Computed values

PBEsol predicts that Co1 Cu3 Ni2 [P3m1] has an a-axis length of 2.475 angstrom, a cell length c of 12.23 angstrom, a calculated density of 9.392 g cm⁻³, a mean NN distance of 2.456 angstrom and an avg. distance from Ni to its 12 NNs of 2.474 angstrom.

r2SCAN+D3(BJ) predicts that a two-dimensional structure of Mo1 S1 Te1 (untwisted bilayer, Te facing a hollow of the other layer) has an a-axis length of 3.351 angstrom, a mean NN distance of 2.520 angstrom, a vertical distance between the top and bottom atoms of 9.933 angstrom and a center-to-center interlayer distance of 6.577 angstrom.

PBE+D3(BJ) gives a sheet of InS (two layers, turned 180°, S over S) an a-axis length of 3.867 angstrom, a mean NN distance of 2.534 angstrom, a vertical distance between the top and bottom atoms of 14.00 angstrom and a center-to-center interlayer distance of 8.803 angstrom.

PBEsol gives Co1 Fe1 Ni1 [I4mm] an a-axis length of 2.451 angstrom, a cell length c of 10.63 angstrom, a calculated density of 9.019 g cm⁻³, a mean NN distance of 2.449 angstrom and an avg. distance from Ni to its 12 NNs of 2.464 angstrom.

PBE+D3(BJ) gives a two-dimensional structure of Nb1 S2 (parallel bilayer, S-on-S stacking) an a-axis length of 3.306 angstrom, a mean NN distance of 2.467 angstrom, a vertical distance between the top and bottom atoms of 9.491 angstrom and a center-to-center interlayer distance of 6.353 angstrom.

PBE+D3(BJ) predicts that a two-dimensional structure of Al2 S4 Zn1 (2L, parallel, top-layer S over bottom-layer Al) has an a-axis length of 3.633 angstrom, a mean NN distance of 2.281 angstrom, a vertical distance between the top and bottom atoms of 20.68 angstrom and a center-to-center interlayer distance of 11.69 angstrom.

PBE+D3(BJ) predicts that a two-dimensional structure of Ga1 Te1 (bilayer, 180° twist, Te on top of Te) has an a-axis length of 4.074 angstrom, a mean NN distance of 2.561 angstrom, a vertical distance between the top and bottom atoms of 14.11 angstrom and a center-to-center interlayer distance of 9.096 angstrom.

PBEsol predicts that zircon-type BTaO₄ has an a-axis length of 6.221 angstrom, a cell length c of 5.484 angstrom, a calculated density of 8.004 g cm⁻³, a mean NN distance of 1.566 angstrom and an avg. distance from Ta to its 8 NNs of 2.069 angstrom. In experiments on it, a = 6.213, c = 5.486 Å (zircon type) and the density is 7.86 g/cm³ (behierite).

PBE+D3(BJ) gives a two-dimensional structure of Pt1 Se1 Te1 an a-axis length of 3.844 angstrom, a mean NN distance of 2.596 angstrom and a vertical distance between the top and bottom atoms of 2.732 angstrom.

PBE predicts that Hf1 Mo1 N2 [P3̄m1] has an a-axis length of 2.962 angstrom, a cell length c of 5.807 angstrom, a calculated density of 11.38 g cm⁻³, a mean NN distance of 2.231 angstrom and an avg. distance from N to its 6 NNs of 2.244 angstrom.

PBE+D3(BJ) gives a sheet of HfSeTe (two layers, turned 180°, Te over Te) an a-axis length of 3.806 angstrom, a mean NN distance of 2.737 angstrom, a vertical distance between the top and bottom atoms of 9.851 angstrom and a center-to-center interlayer distance of 6.474 angstrom.

PBE+D3(BJ) predicts that a two-dimensional structure of In1 Sb1 Te3 (bilayer, one layer rotated by 180°, Te directly above Sb) has an a-axis length of 4.255 angstrom, a mean NN distance of 2.977 angstrom, a vertical distance between the top and bottom atoms of 17.13 angstrom and a center-to-center interlayer distance of 10.01 angstrom.